Simulation summary

| formula | space group | case | method | median free path ℓ of the phonons that carry heat [nm] | median phonon group velocity (heat-carrying modes) [km s⁻¹] | median lifetime of heat-carrying phonons [ps] |
|---|---|---|---|---|---|---|
| WAl12 | Im-3 | at 600 K | DFT (r2SCAN) | 10 | 3.5 | 2.7 |
| BaY2F8 | C2/m, No. 12 | evaluated at temperature T = 300 K | DFT (r2SCAN) | 9.1 | 2.5 | 3.7 |
| SrLaAl3O7 | Cmm2, No. 35 | evaluated at temperature T = 300 K | DFT (r2SCAN) | 29 | 3.2 | 10 |
| tetragonal Cu2CdGeSe4 | - | evaluated at temperature T = 300 K | DFT (r2SCAN) | 130 | 2.1 | 57 |
| Gd2ZrO5 | Cmcm, No. 63 | evaluated at temperature T = 600 K | DFT (r2SCAN) | 26 | 2.9 | 7.6 |
| Bi2NiMnO6 | C2/c, No. 15 | evaluated at temperature T = 600 K | r2SCAN+U | 8.0 | 2.3 | 4.2 |
| Sc2TiO5 | Cmc21, No. 36 | evaluated at temperature T = 300 K | DFT (r2SCAN) | 51 | 4.2 | 8.9 |
| SrCaTe2 | R-3m, No. 166 | evaluated at temperature T = 600 K | r2SCAN+rVV10 | 15 | 1.8 | 7.2 |
| Sr2CuO2I2 | I4/mmm, No. 139 | evaluated at temperature T = 600 K | r2SCAN+rVV10 | 10 | 2.1 | 4.4 |
| CuGaTeSe | R3m, No. 160 | evaluated at temperature T = 300 K | r2SCAN+rVV10 | 38 | 1.9 | 22 |
| Gd3InO6 | R-3, No. 148 | evaluated at temperature T = 300 K | DFT (r2SCAN) | 120 | 2.6 | 39 |
| Ca4P2Te | Fd-3m | at 300 K | r2SCAN+rVV10 | 22 | 2.3 | 11 |
| FeVSe2 | P-4m2 | at 600 K | r2SCAN+rVV10 | 22 | 2.1 | 8.9 |
| Ca2AlVO5 | Cm, No. 8 | evaluated at temperature T = 300 K | r2SCAN+U | 14 | 3.9 | 3.9 |
| TlBa3US6 | R-3c | at 600 K | r2SCAN+rVV10 | 9.4 | 1.7 | 5.8 |
| SrSiTeO6 | P312 | at 600 K | DFT (r2SCAN) | 15 | 3.4 | 5.0 |
| Zn2CoWO6 | R3, No. 146 | evaluated at temperature T = 300 K | r2SCAN+U | 20 | 2.6 | 6.3 |
| Sm2SnS5 | Pbam, No. 55 | evaluated at temperature T = 600 K | DFT (r2SCAN) | 9.4 | 2.3 | 3.9 |
| CuCo2(AsO4)2 | P-1, No. 2 | evaluated at temperature T = 300 K | r2SCAN+U | 42 | 2.7 | 12 |
| Ti7TaN8 | Fm-3m, No. 225 | evaluated at temperature T = 600 K | DFT (r2SCAN) | 23 | 4.0 | 6.2 |
| Ca3TeSe2 | P-3m1, No. 164 | evaluated at temperature T = 600 K | r2SCAN+rVV10 | 16 | 2.3 | 6.6 |
| CrZrSnO6 | P42nm | at 300 K | r2SCAN+U | 27 | 3.6 | 6.2 |
| CoCrWO6 | P42nm | at 300 K | r2SCAN+U | 130 | 3.7 | 31 |
| Ca2SnTe3 | Immm, No. 71 | evaluated at temperature T = 300 K | r2SCAN+rVV10 | 13 | 1.7 | 6.6 |